Simulation summary

crystal & symmetry & case & theory & remark & result \\
\hline
MoO$_{2}$Br$_{2}$* → MoOBr$_{2}$* + O* on the Si-terminated tetragonal MoSi$_{2}$(112) surface & - & - & RPBE//rev-vdW-DF2 & - & E$_{TS}$ − E$_{IS}$, with the adsorbed reactant as initial state 0.40 eV; transition-state energy relative to the gas-phase reactant -1.03 eV \\
bare TiN(100) surface & - & pentakis(dimethylamido)tantalum adsorbed, 1.16 nm² surface unit cell & r2SCAN+rVV10 & not checked against measurements; crowded by its periodic images & molecular ΔE$_{ads}$ (negative for binding) -1.99 eV \\
amorphous SiO2 with 4.1 OH per nm² & - & etch step (*O)SiF3 + HCOOH(g) → *OH + SiF3(OCHO)(g) (HCOOH breaking the last Si-O back bond; once the site has reacted with 2 HF), at the Si that starts bonded to F at 1.56, F at 1.57, F at 1.57 and O at 1.60 Å, whose 1.60 Å bond breaks, 1.45 nm² cell & rev-vdW-DF2//r2SCAN+rVV10 & not checked against measurements; a better way to the gas may need less; one patch of a glass that a learned potential made; one site of one small amorphous model; the surface is metastable, as it has a lower form & desorption energy E$_{des}$ of the volatile product 0.33 eV \\
bare (001) surface of C54-TiSi$_{2}$ & - & surface Ti atom (bonded to 7 Si, and to C of the adsorbate; 0.1 Å above the adsorbate-free surface's top heavy atom) beside intact adsorbed AlMe3, areal coverage of 0.64 per square nanometer & r2SCAN ΔSCF on r2SCAN+rVV10 geometries & its lab check passed, but had no case like this; the thin slab distorts; the surface is metastable, as it has a lower form; its calibration, in a metal, may not carry over; a bond of the surface opens & BE(Ti 2p3/2) relative to the Fermi edge with single-line experimental calibration 454.09 eV \\
AlCl3 adsorbed on fluorinated wurtzite ZnO(10-10), with 11.9 F per nm² & - & coverage 0.75 per nm², intact & HSE06-D3//r2SCAN+rVV10 & not checked against measurements; the surface is metastable, as it has a lower form; at best metastable, as a reacted form is lower in r2SCAN+rVV10; a bond of the surface opens & E$_{ads}$ (vs. ½ Al$_{2}$Cl$_{6}$) -1.44 eV \\
CH$_{3}$N(CH$_{3}$)NH on N-terminated ε-TaN(10$\bar{1}$1) & - & - & r2SCAN+rVV10//rev-vdW-DF2 & the same calculation in rev-vdW-DF2 missed its lab check & formation energy referenced to gas-phase CH$_{4}$, NH$_{3}$ and H$_{2}$ 0.97 eV \\
Zr$_{5}$Sn$_{4}$ & P6$_{3}$/mcm, no. 193 & DFT-r2SCAN optimised crystal structure & DFT-HSE06 & - & (ρ₀λ)_a, constant mean free path 30.9 ×10⁻¹⁶ Ω m²; ρλ along the c axis at constant λ 15.3 ×10⁻¹⁶ Ω m²; ρλ (constant λ, from direction-averaged σ) 23.1 ×10⁻¹⁶ Ω m² \\
Ge(001)-2x1:H & - & reaction C (second layer) + Ge (top layer) → C (top layer) + Ge (second layer) (direct exchange between the top two layers; the two bonded atoms swap places directly, with no adatom or vacancy to help), surface cell area 2.56 nm² & r2SCAN+rVV10 & - & difference in zero-point energy between products and reactants (products minus reactants) 0.10 eV \\
short-circuited Rh(001)/wurtzite AlN(0001)/Rh(001) capacitor & - & single-domain film of 8 cation layers, abrupt interfaces, fcc-Rh coherently strained to the film & RPBE on r2SCAN+rVV10 geometries & not checked against measurements & electric field across the film thickness (negative when opposing the polarisation) -0.4 MV/cm \\
a-InGaZnO$_{4}$ at a low density of 4.75 g/cm³ & - & O atom (neighbours Zn at 1.85 Å (which has 3 O), Ga at 1.90 Å (4 O), In at 2.12 Å (3 O); 2.68 Å from the defect) at an O vacancy (charge 0; the missing O was bonded to 2 In and 1 Zn; nearest metals In at 2.1 Å, In at 2.2 Å, Zn at 2.5 Å, Zn at 2.8 Å and Zn at 3.6 Å) & DFT-r2SCAN & not checked against measurements; a learned potential made the glass; with the core hole its sign may differ & O 1s XPS binding energy shift (initial-state approximation) referenced to the mean of all O sites in the defect-free film 0.42 eV; O 1s binding energy shift in the initial-state approximation, relative to the same atom without the defect 0.70 eV \\
an isolated pair of neutral P and Au atoms & - & lowest electronic state found, head-on collision, by centre-of-mass energy & scalar-relativistic PBE0 & not checked against measurements & distance of closest approach at 1 eV 1.733 Å; distance of closest approach at 3 eV 1.659 Å; distance of closest approach at 10 eV 1.505 Å; distance of closest approach at 30 eV 1.304 Å; distance of closest approach at 100 eV 1.055 Å; distance of closest approach at 300 eV 0.828 Å \\
tetragonal perovskite BaTiO$_{3}$ & - & cobalt on the titanium site (CoTi) & DD-RSH-CAM & the perfect host is probably unstable at 0 K; this method missed its lab check on levels & ZPL position for electron capture by a center of charge -1 2.78 eV; Franck–Condon shift for electron capture at charge -1 1.43 eV; average phonon energy ⟨ħω⟩ for electron trapping at a defect of charge -1 75 meV; lower limit on the Huang–Rhys factor for electron capture by a center of charge -1 19.0; classical NMP barrier (e⁻ capture, initial charge state -1) 0.32 eV; PL band maximum ħω_max for radiative capture of a CBM electron in charge state -1 1.35 eV \\
AlH$_{2}$Cl* → AlHCl* + H* on Al/Co-terminated CoAl(110) & - & - & optB88-vdW//rev-vdW-DF2 & this method puts whole depositions too far uphill & reaction energy relative to isolated adsorbed species, without coadsorbate interactions -0.19 eV \\
Si–C bond-breaking reaction of Si(OH)$_{3}$-CH$_{2}$SiH$_{3}$ (a cluster modeling SiC or SiCO) with HF$_{2}$⁻ in water & - & no further explicit waters, etchant at 1 mol/L, associative path & r2SCAN-D4/SMD//B3LYP-D4 & this method missed its lab check; B3LYP-D4 and ωB97M-V disagree, so the saddle may be misplaced; with so few waters the separated reactants lie too high, so the etchant seems too reactive & ΔG‡ at 25 °C (maximum rise in G from the reactants or any prior minimum) 117.3 kJ mol⁻¹; per-bond log10 TST rate (rate in s⁻¹) for 1 M etchant at T = 25 °C -7.8 \\
the reaction AlH(CH3)2* → Al(CH3)2* + H* on Al-terminated θ-CuAl2(001) precovered with 6.8 CH3 per nm² & - & 1.46 nm² cell & r2SCAN+rVV10//rev-vdW-DF2 & the same calculation in rev-vdW-DF2 missed its lab check on clean surfaces' barriers; the surface itself rearranges; the layer rearranges into a higher form than its reference, and a lower one may exist; the barrier may be too high, as the path starts above the reactants' lowest state & E$_{TS}$ − E$_{IS}$, with the adsorbed reactant as initial state 0.68 eV; reverse activation energy relative to the separately adsorbed products 0.52 eV \\
oxidation of the Ge–Si bond in the SiGe cluster model GeH$_{2}$(SiH$_{3}$)-SiH$_{3}$ by H$_{2}$SO$_{5}$ in aqueous solution & - & 3 extra waters included explicitly, relative to the preassociated etchant at 1 M, single-step oxidation path & LC-ωPBE-D3(BJ)/SMD//B3LYP-D4 & this method missed its lab check & ΔG$_{RC}$ relative to isolated reactants (T = 25 °C) 29.0 kJ mol⁻¹; Gibbs energy of the transition state relative to the separated reactants (Ge-O forms, Si-O forms, Ge-Si breaks, O-O breaks and 2 H transfers, 25 °C) 147.2 kJ/mol; relative Gibbs energy of the post-reaction complex (25 °C, separated reactants as zero) -419.2 kJ mol⁻¹ \\
monoclinic HfO$_{2}$ & - & oxygen vacancy (VO), O site type: 4 × Hf at mean 2.20 Å, spin polarization 1 μB at q = -1 and 2 μB at q = -2 & HISS & the spin is unsure; the host also self-traps holes; such values missed their lab check & PL FWHM (0 K, hole capture, initial charge -2) 0.45 eV \\
diamond cubic Si & Fd$\bar{3}$m, no. 227 & nickel substitutional (NiSi), charge -2, spin 1, about C3v symmetry, nucleus: Si with 4 Si at 2.33 to 2.36 Å, 3.75 Å from the atom with the most spin, mean of 3 alike & DD-PBE0 on HSE06 geometries & - & atomic spin population (Voronoi partitioning) 0.021 electrons \\
pristine (110) facet of Mo & - & ordered monolayer of the alcohol C12H26O (R-OH → RO* + ½ H2, R = dodecyl), molecular coverage 3.58 nm⁻², 1 per periodic cell & rev-vdW-DF2 & this kind of calculation missed its lab check & monolayer height, measured from the uncoated surface's highest atom to the molecules' highest atom with H omitted 11.6 Å \\
gas-phase dissociation Mo(CO)3(CNMe)⁺ → Mo(CO)2(CNMe)⁺ + CO & - & CNMe: methyl isocyanide & ωB97M-V//ωB97X-D3(BJ) & not checked against measurements; far from the other functionals; a ground state's spin is unsure & dissociation energy (T = 0 K) 1.41 eV \\
amorphous In-Ga oxide (In:Ga = 3:1) & - & O atom (bonded to 3 In; 2.83 Å from the defect) at interstitial H (charge -1; as H on metal; nearest metals In at 1.9 Å, In at 2.0 Å, Ga at 2.8 Å, Ga at 3.2 Å and In at 3.4 Å) & LAK on r2SCAN geometries & such values missed their lab check; a learned potential made the glass; usually not the lowest form at this charge & ¹⁷O quadrupole coupling C_Q (eQV_zz/h) 4.11 MHz \\
Sr-doped polar orthorhombic ZrO$_{2}$ (Pca2₁) with Sr on 6.25% of cation sites, compensating vacancies on 3.12% of O sites, and the dopants filling adjacent cation planes normal to b in turn & - & zero stress, Zr$_{30}$Sr$_{2}$O$_{62}$ supercell, single domain, axis 1 ∥ long axis, axis 3 ∥ P (fluorite reference) & r2SCAN+rVV10 & - & clamped-ion e33 0.55 C m⁻²; internal-strain term of e33 -1.73 C m⁻²; clamped-ion elastic modulus C33 405 GPa \\
gaseous BBr3(NCMe) & - & name: (acetonitrile)tribromoboron & PBE0-D3(BJ)//ωB97X-D3(BJ) & not checked against measurements & vertical ionisation energy (VIE) 8.85 eV; adiabatic ionisation potential (AIP) 8.63 eV; vertical EA 0.20 eV; EA_ad 1.56 eV; negative-ion vertical detachment energy 3.28 eV \\
H-terminated Ge$_{0.875}$Sn$_{0.125}$(001)-(2×1) apart from the reaction site, pseudomorphically strained to Ge (−1.9%) & - & reaction Cl* + H* → HCl(g) (recombinative desorption) at neighbouring atoms of two dimers in one row (Ge-Cl and Ge-H), surface cell area 2.56 nm² & rev-vdW-DF2//r2SCAN+rVV10 & not checked against measurements; one random arrangement of the alloy & ΔE$_{rxn}$ (separated products) 1.72 eV; reaction energy to the adsorbed products, before desorption 1.63 eV; desorption energy of the gas-phase product 0.09 eV \\
Cd-doped tetragonal (P42/nmc) Hf$_{0.5}$Zr$_{0.5}$O$_{2}$ with Cd on 9.38% of cation sites and compensating vacancies on 4.69% of O sites & - & stress-free, Zr$_{15}$Hf$_{14}$Cd$_{3}$O$_{61}$ SQS supercell, one configuration & DFT-HSE06 & not checked against measurements; the tetragonal cell is distorted, and is tetragonal only on average; the cell is held, and may deform if free & one third of the trace of the optical dielectric tensor 4.50 \\
gas-phase dissociative ionization e⁻ + Mo(PhEt)(CO)2 → Mo(PhEt)(CO)⁺ + CO + 2 e⁻ & - & PhEt: ethylbenzene & B2GP-PLYP-D3(BJ)//ωB97X-D3(BJ) & not checked against measurements & reaction threshold energy from thermochemistry at 0 K 8.62 eV \\
the gas-phase dissociative electron attachment e⁻ + Ru(allyl)(CO)2 → Ru(CO)2⁻ + allyl & - & - & PBE0-D3(BJ)//ωB97X-D3(BJ) & not checked against measurements & reaction threshold energy from thermochemistry at 0 K 1.77 eV \\
polar o-Hf$_{0.5}$Zr$_{0.5}$O$_{2}$ with 3.12% of the cations replaced by Ba and 1.56% of the O sites left vacant as compensation & - & stress-free, one Zr$_{16}$Hf$_{15}$BaO$_{63}$ SQS, monodomain, 1 = long axis, 3 = polarization direction with fluorite as the nonpolar reference & DFT-PBEsol & not checked against measurements & elastic tensor component C$_{44}$ 83 GPa; elastic tensor component C$_{55}$ 81 GPa; elastic tensor component C$_{66}$ 113 GPa \\
Pca2₁ HfO$_{2}$ with La on 6.25% and Ta on 6.25% of the cation sites & - & stress-free, one Hf$_{28}$La$_{2}$Ta$_{2}$O$_{64}$ SQS, monodomain, 1 = long axis, 3 = polarization direction with fluorite as the nonpolar reference & r2SCAN+rVV10 & not checked against measurements & elastic tensor component C$_{11}$ 372 GPa; elastic tensor component C$_{22}$ 400 GPa; elastic tensor component C$_{33}$ 378 GPa; elastic tensor component C$_{23}$ 135 GPa; elastic tensor component C$_{13}$ 113 GPa; elastic tensor component C$_{12}$ 150 GPa \\
amorphous In-Ga-Zn-O (In:Ga:Zn = 1:4:1) & - & In atom (neighbours O at 2.07, 2.09, 2.12, 2.19 and 2.20 Å; nearest metal Ga at 3.00 Å; 4.5 Å from the defect) at an O vacancy (charge +1; the missing O was bonded to 3 Ga; nearest metals Ga at 1.7 Å, Ga at 2.1 Å, Ga at 2.4 Å, Ga at 3.4 Å and In at 3.6 Å) & DFT-r2SCAN & not checked against measurements; a learned potential made the glass; this method's Ga and In couplings were 30 to 70% too small in two measured radicals; the isotropic part lacks core polarization; this form is never the stable one in HSE06 & ¹¹⁵In isotropic hyperfine coupling constant 48.9 MHz; ¹¹⁵In HFCC (smallest-magnitude principal component) 47.2 MHz; ¹¹⁵In hyperfine coupling tensor principal component (intermediate in magnitude) 47.8 MHz; principal value of A(¹¹⁵In) with the largest magnitude 51.8 MHz \\
P21/c ZrO$_{2}$ co-doped with 3.12% Y and 3.12% Sc on the cation sublattice, charge-compensated by vacancies on 1.56% of O sites & - & stress-free, Zr$_{30}$YScO$_{63}$ SQS supercell, one configuration & DFT (LDA) & not checked against measurements & smallest pseudocubic lattice constant 5.099 Å; intermediate pseudocubic lattice parameter 5.183 Å; largest of the three pseudocubic cell lengths 5.242 Å \\
pristine copper (111) substrate & - & O atom (bonded to Ru, and to 3 Cu of the surface; one of 3 alike) of intact adsorbed RuO4, areal coverage of 1.14 per square nanometer & PBEsol ΔSCF on r2SCAN+rVV10 geometries & its lab check passed, but had no case like this & BE(O 1s) relative to the Fermi edge with single-line experimental calibration 530.04 eV \\